First-principles data

According to PBEsol, orthorhombic Au8S (#71) has a formation energy per atom of 0.3 eV per atom.

According to PBEsol, hexagonal RbLi2CuS2 (#187) has a formation energy per atom of -0.3 eV per atom.

At the PBEsol level, Mg4SeTe3 (Pmm2) shows a formation energy per atom of -0.9 eV per atom.

According to PBE, monoclinic In3BAs4 (#6) has a formation energy per atom of 0.0 eV per atom.

According to PBE+U, cubic Na4FeF7 (#216) has a formation energy per atom of -2.8 eV per atom.

At the PBEsol level, 1T-LiTiS2 (P-3m1) shows a formation energy per atom of -1.5 eV per atom.

At the PBEsol level, rhombohedral MoMn3Ge4 (#146) shows a formation energy per atom of -0.1 eV per atom.

At the PBE level, cubic HfSn3C4 (#215) shows a formation energy per atom of 0.5 eV per atom.

According to PBE, trigonal TiSiC2 (#156) (P3m1 order with 12% unlike pairs) has a formation energy per atom of -0.2 eV per atom.

At the PBEsol level, AuScGa2 (Fm-3m) shows a formation energy per atom of -0.5 eV per atom.

At the PET-OMat-S (machine-learned potential) level, tetragonal ordered PtCd0.5Zn0.5 (#123) shows a formation energy per atom of -0.4 eV per atom.

According to LDA, rhombohedral MgSnCSe (#160) has a formation energy per atom of 0.4 eV per atom.

According to LDA, monoclinic Y2In3BN6 (#8) (remark: doubtful: it includes the strain energy of another functional's geometry) has a formation energy per atom of -0.9 eV per atom.

According to r2SCAN, orthorhombic Sr2OI2 (#65) has a formation energy per atom of -2.3 eV per atom.

According to PBE, rhombohedral LaSbAl2O6 (#155) has a formation energy per atom of -2.6 eV per atom.

According to PET-OMat-S (machine-learned potential), orthorhombic Fe4Co2PtNi (#38) has a formation energy per atom of 0.0 eV per atom.